1. beta-Si₃N₄, Ti interstitial, charge +1, spin 3/2, about S6 symmetry, nucleus: N with 3 Si at 1.71 to 1.73 Å, 4.46 Å from the atom with the most spin, mean of 6 alike: r2SCAN on HSE06 geometries (remark: in a test radical the isotropic part was over 25% off the all-electron value) isotropic ¹⁴N hyperfine coupling a 0.54 MHz, axial ¹⁴N hyperfine coupling b (A∥ = a + 2b) 0.10 MHz
2. GaN, Cu on the Ga site, charge 0, spin 1, about Cs symmetry, nucleus: N with 3 Ga at 1.95 to 1.96 Å and 1 Cu at 1.99 Å, 1.99 Å from the atom with the most spin, mean of 2 alike: PBEsol on HSE06 geometries isotropic ¹⁴N hyperfine coupling a 12.3 MHz, axial ¹⁴N hyperfine coupling b (A∥ = a + 2b) 6.01 MHz, quadrupole coupling eQVzz/h of ¹⁴N 1.11 MHz, net spin on the atom (in its Voronoi cell) 0.284 electrons
3. wurtzite AlN (P63mc), vacancy of Al next to interstitial H, charge 0, spin 1, about Cs symmetry, nucleus: N with 3 Al at 1.83 to 1.84 Å, 3.35 Å from the atom with the most spin: DD-PBE0 on HSE06 geometries isotropic ¹⁴N hyperfine coupling a 9.73 MHz, axial ¹⁴N hyperfine coupling b (A∥ = a + 2b) 5.60 MHz, quadrupole coupling eQVzz/h of ¹⁴N 1.42 MHz, net spin on the atom (in its Voronoi cell) 0.235 electrons
4. Si2N2O (Cmc21), vacancy of O next to a vacancy of Si, charge -3, spin 1/2, about C1 symmetry, nucleus: N with 3 Si at 1.72 to 1.75 Å, 1.75 Å from the atom with the most spin: hybrid DFT (HSE06) isotropic ¹⁴N hyperfine coupling a 32.2 MHz, axial ¹⁴N hyperfine coupling b (A∥ = a + 2b) 3.06 MHz, quadrupole coupling eQVzz/h of ¹⁴N -2.30 MHz, field-gradient asymmetry η 0.14, net spin on the atom (in its Voronoi cell) 0.064 electrons, net s spin on the atom (in its PAW sphere) 0.011 electrons